compound, space group, system, method, remark, energy of the cheapest swap of two unlike atoms [eV]
cubic antiperovskite Ca3SbN, -, -, r2SCAN meta-GGA, -, 8.40
HfTi2Mn, Immm, -, r2SCAN meta-GGA, -, 0.27
cubic Laves phase YIr2, -, -, r2SCAN meta-GGA, -, 4.57
Fe6AlSn, P4/mmm, -, r2SCAN meta-GGA, -, 0.01
Fe2Ga3, P-3m1, elements: metals, GGA-PBEsol, -, 0.91
BiAs3, R-3m, -, r2SCAN meta-GGA, -, 0.22
HfZr2N4, Pnma, elements: metals, r2SCAN meta-GGA, -, 0.19
SrCdAl3, I-4m2, -, r2SCAN meta-GGA, -, -0.03
In3Te4, R-3m, -, r²SCAN+rVV10, -, 1.77
LaCuSe2, P3m1, elements: metals, r2SCAN meta-GGA, -, 0.61
MnGe, P4/mmm, -, r2SCAN meta-GGA, -, 0.83
Tb4ZnSi3, Pmm2, -, r2SCAN meta-GGA, -, -0.35
Sc4SnTe4, C2/m, elements: metals, r2SCAN meta-GGA, -, 0.76
SmGa, Cmcm, -, r2SCAN meta-GGA, another defect is cheaper, 3.99
MoGeSi, P4/nmm, elements: metals, r2SCAN meta-GGA, -, 0.18
low-temperature Mn4Al11, -, -, r2SCAN meta-GGA, -, 1.04
Zn2HfO4, C2/m, -, HSE06 hybrid DFT, -, 1.77
Al3BC, P63cm, -, r2SCAN meta-GGA, -, 5.37
Cu2CdSiTeSe3, Cm, -, r²SCAN+rVV10, -, 0.34
icosahedral boron arsenide (B6As), -, -, r2SCAN meta-GGA, -, 3.03
CaNdBi, I4/mmm, -, r²SCAN+rVV10, -, 0.31
LaPdIn2, Cmcm, -, r2SCAN meta-GGA, -, 0.59
Li5YS4, Immm, -, r2SCAN meta-GGA, -, 1.64
Sc2BiTe, P63/mmc, elements: metals, r²SCAN+rVV10, -, 0.02
Fe2Co3Al, Cmmm, -, r2SCAN meta-GGA, -, -0.14
Sc7Au2Te2, Imm2, -, r2SCAN meta-GGA, -, 1.28
GdTiSbO6, Pna21, elements: metals, HSE06 hybrid DFT, -, 0.14
MnNi7, Fm-3m, -, r2SCAN meta-GGA, -, -0.06
AgCd2GaS4, Pmn21, -, r²SCAN+rVV10, -, 0.29
AgMg2GaS4, Pmn21, elements: metals, r²SCAN+rVV10, -, 0.43
Fe5B2, C2/c, elements: metals, r2SCAN meta-GGA, another defect is cheaper, 3.19
K2PbO2, P-1, -, r²SCAN+rVV10, -, 0.84